Computed values

r2SCAN+rVV10 run on 180° domain wall parallel to (21-30) in CdSe (wurtzite, P6_3mc), IDB* model, kink interval 2½ cells, step mechanism: kink motion, biaxial strain (in the plane perpendicular to the polarization axis): -3% (remark: not checked against measurements; small changes of the gap are unreliable) finished: computed band-gap energy (of a single domain, on the supercell's k-mesh) = 0.99 eV, computed band-gap energy (with the walls, on the supercell's k-mesh) = 1.03 eV, VBM position relative to the single-domain VBM = 0.01 eV, ΔE_c relative to a single domain = 0.05 eV
ωB97X-D3(BJ) run on gaseous Hf(MeCp)2Me, name: methylbis(methylcyclopentadienyl)hafnium finished: Hirshfeld charge q(Hf) = 0.41 e, Hirshfeld charge on each methylcyclopentadienyl ligand = -0.07 e, Hirshfeld charge of the methyl ligand = -0.27 e, Hf Hirshfeld spin population = 0.71, Hirshfeld spin population on each methylcyclopentadienyl ligand = 0.14, Hirshfeld spin population of the methyl group = 0.02
r²SCAN run on unsaturated bond on a Si atom bonded to three other Si atoms, close to the interface of HfO₂ on Si(001), 0.6 Å into the Si from interface 1, the upper (001) face of Si against HfO2, total charge 0, reaction: Si• + H2O → Si-OH + H (remark: one path at one site in one model; the released atom ends up bonded, not free; an end point may not be fully relaxed; not checked against measurements) finished: E_FS − E_IS = 0.27 eV
HSE06 on r2SCAN geometries run on amorphous In-Ga-Zn oxide (In:Ga:Zn = 1:1:4), In atom (bonded to 6 O at 2.08 to 2.36 Å), defect-free, quenched sample 4 (remark: such values missed their lab check, which had only other elements; a learned potential made the glass; the sign means little, as η is near 1) finished: quadrupole coupling constant C_Q of ¹¹⁵In = -255 MHz
r2SCAN-D4//ωB97X-D3(BJ) run on gaseous GeH3(NCO), name: (isocyanato)germane (remark: not checked against measurements) finished: ionisation energy (vertical) = 10.44 eV, adiabatic ionisation energy = 10.23 eV, EA_ad = 0.13 eV, vertical detachment energy of the anion = 2.19 eV
RPBE//rev-vdW-DF2 run on the reaction NbCp(CO)4* → NbCp(CO)3* + CO* on Si-terminated NbSi2(10-12) finished: E_a,app (from the gas-phase reactant) = 0.92 eV
r2SCAN+rVV10//rev-vdW-DF2 run on H loss from cyclo[CCCH₂CHCHCCHCH]* to the surface, giving cyclo[CCCH₂CHCCCHCH]* + H*, on Al/Ir-terminated IrAl(110) (remark: not checked against measurements) finished: reaction energy with each species adsorbed separately = -0.42 eV
r²SCAN run on orthorhombic NiSi (Pnma, #62), silicon-vacancy-assisted migration of silicon-site germanium, path: the lowest for long-range travel along one line (remark: a rival form or path lies close; not checked against measurements) finished: lowest principal value of the migration dipole tensor, P_saddle − ⟨P_ground⟩ with the ground state averaged over its orientations (positive when it dilates the lattice) = 2.0 eV, intermediate principal value of the saddle-point elastic dipole tensor relative to the orientation-averaged ground state (positive = expansive) = 5.3 eV, largest principal value of the saddle-point elastic dipole tensor relative to the orientationally averaged ground-state dipole tensor (positive for lattice expansion) = 9.4 eV
RPBE run on Mo/Co(0001) (single adatom, 1.5% biaxial tensile strain) (remark: not checked against measurements; functionals disagree on its spin) finished: E_d (hopping, easiest direction) = 0.317 eV
ωB97M-V//ωB97X-D3(BJ) run on the gas-phase dissociation CH2SiMe3 → SiMe3 + CH2, parent molecule: trimethylsilylmethyl radical (remark: not checked against measurements) finished: bond dissociation energy (BDE) at 0 K = 4.43 eV
r2SCAN + T-matrix and Boltzmann transport run on zinc-blende GeSi (F-43m), Ca on Si's site, ordered model, neutral, Ca relaxed off the site, 1e20 defects/cm³ (remark: this method missed its lab check; rough, as its electronic state depends on the k-points; the real, disordered material conducts heat much less well; rough, as an atom is too loosely held to be harmonic; sensitive to a small gap between the defect's levels) finished: phonon thermal conductivity k_ph at room temperature for a Casimir length of 20 nm = 6.42 W m⁻¹ K⁻¹, phonon thermal conductivity k_ph at room temperature for a Casimir length of 100 nm = 11.1 W m⁻¹ K⁻¹, phonon thermal conductivity k_ph at room temperature for a Casimir length of 1000 nm = 16.3 W m⁻¹ K⁻¹
CCSD(T)//ωB97X-D3(BJ) run on ionizing collision of an electron with a free CF₃CHF molecule producing C₂HF₃ + F⁺ + 2e, parent molecule: 1,2,2,2-tetrafluoroethyl radical (remark: not checked against measurements) finished: thermodynamic threshold (T = 0 K) = 20.18 eV
HSE06 on r2SCAN geometries run on InGaZnO₄ in the amorphous state, Ga atom (neighbours O at 1.81, 1.83 and 1.83 Å; nearest metal Zn at 2.54 Å; 2.81 Å from the defect) with the most spin in its sphere at an O vacancy holding one H (charge 0; as H on metal; the missing O was bonded to 1 Ga and 2 Zn; nearest metals Zn at 1.9 Å, Ga at 1.9 Å, Zn at 2.2 Å, Ga at 2.8 Å and Zn at 2.9 Å) (remark: a learned potential made the glass; the structure isn't a minimum in HSE06; this form is never the stable one in HSE06) finished: s-projected atomic spin population (PAW sphere) = 0.051 electrons, p-orbital spin population in the atom's PAW sphere = 0.099 electrons, n_d↑ − n_d↓ in the atom's PAW sphere = 0.021 electrons
GGA-PBEsol run on P42/nmc tetragonal ZrO₂:(Y,F), Y on 12.5% of cation sites, F on 6.25% of anion sites, fully relaxed Zr₂₈Y₄O₆₀F₄ supercell, one special quasi-random structure (remark: not checked against measurements) finished: shortest pseudocubic lattice parameter = 5.115 angstrom, middle pseudocubic lattice parameter = 5.119 angstrom, longest pseudocubic axis = 5.206 angstrom
ωB97M-V//ωB97X-D3(BJ) run on gas-phase fragmentation of the MoOF₂⁻ anion to F⁻ and neutral MoOF (remark: not checked against measurements) finished: energy of dissociation at 0 K = 3.97 eV
GGA-PBEsol run on P21/c monoclinic phase of HfO₂ with Al dopants at 6.25% of cation sites and charge-neutralizing O vacancies at 1.56% of sites, in-plane lattice fixed to the polar phase's (001) plane at -2% biaxial strain, most stable orientation of this phase, one Hf₃₀Al₂O₆₃ special quasirandom structure (remark: not checked against measurements) finished: direction-averaged clamped-strain static permittivity = 18.1, out-of-plane static dielectric constant (constant strain, long axis parallel to the film normal, twofold axis perpendicular to it) = 16.0, tr(ε_∞)/3 = 4.89, smallest principal component of the clamped static dielectric tensor = 15.0, median principal value of the static relative permittivity tensor, constant strain = 18.8, largest principal static relative permittivity ε^S = 20.4